Simulation summary

Ba2P (space group R-3m), (10-11) surface, 7.8 Å film by DFT-PBEsol => mean nearest-neighbour distance 3.039 Å, height difference between the highest and lowest nuclei in the film 5.175 Å, min. internuclear distance 3.014 Å
ZnLiP, (110) surface slab, about 8 Å thick, with Hg for the outermost Li by PBEsol+D3(BJ) => mean density of states in a window of roughly ±0.2 eV centred on EF 0.367 states/eV per atom
trigonal GaB2As3 (space group P3m1), Si substitutional on Ga (Si_{Ga}) (site 2 of 2), 25% Si by DFT-r2SCAN => cell parameter a 3.541 Å, c 18.11 Å, mean dopant–neighbour distance over the 4 closest atoms 2.361 Å, atomic volume change ΔΩ/Ω0 -0.670 %
FeN, (110) film, about 9 Å thick by DFT-r2SCAN => workfunction 5.06 eV
ScNi2 (space group Fd-3m), Ti substituting for Sc, 1 in 8 by optB88-vdW (remark: doubtful: it includes the strain energy of another functional's geometry) => substitutional energy 0.67 eV
monoclinic InSe (space group C2/m), sheet, 3 layers by r2SCAN+rVV10 => VBM depth below vacuum 5.66 eV
black orthorhombic PbCsI3, (0 1 0) surface, 9.8 Å film by DFT-PBE => mean nearest-neighbour distance 3.235 Å, height difference between the highest and lowest nuclei in the film 8.069 Å, min. internuclear distance 3.042 Å
orthorhombic Ta2O5 (space group Cmmm), (0 1 0) surface, 19.5 Å film by DFT-PBE (remark: doubtful: it includes the strain energy of another functional's geometry) => surface energy 0.64 J/m^2